Computed values

formula; space group; system; method; remark; result
Nb2N; P-31m; dissolved K, rich limits set by the pure elements or spontaneous vacancies, ignoring other compounds; RPBE on r2SCAN geometries; the same calculation in r2SCAN missed its lab check; "Nb-rich equilibrium activation enthalpy of diffusion via V_Nb, with its most stable site as the zero of energy 5.45 eV; equilibrium activation energy Q for diffusion via Nb vacancies in the N-rich limit, measured from its lowest-energy site 4.23 eV"
Nb4N3; #139; Sn solute, chemical potentials bounded by the elemental phases or spontaneous vacancy formation, competing compounds not considered; r2SCAN meta-GGA; "this method missed its lab check; this route is in doubt"; "Nb-rich equilibrium activation enthalpy of diffusion via V_Nb, with its most stable site as the zero of energy 4.67 eV; equilibrium activation energy Q for diffusion via Nb vacancies in the N-rich limit, measured from its lowest-energy site 3.04 eV"
niobium disilicide (NbSi2); #180; Re solute, chemical potentials bounded by the elemental phases or spontaneous vacancy formation, competing compounds not considered; RPBE on r2SCAN geometries; the same calculation in r2SCAN missed its lab check; "Nb-rich equilibrium activation enthalpy of diffusion via V_Nb, with its most stable site as the zero of energy 8.25 eV; equilibrium activation energy Q for diffusion via Nb vacancies in the Si-rich limit, measured from its lowest-energy site 6.67 eV"